r2SCAN+U gives cubic BaCo4TiO7 (F-43m) an average volume per atom of 12.3 Å3/atom.
DFT-r2SCAN gives hexagonal AcAu2 (P6/mmm) an average volume per atom of 26.4 Å3/atom.
DFT-r2SCAN gives hexagonal rubidium phosphide (P63/m) an average volume per atom of 47.6 Å3/atom.
r2SCAN+rVV10 predicts that half-Heusler LiMgSb (F-43m) has an average volume per atom of 24.1 Å3/atom.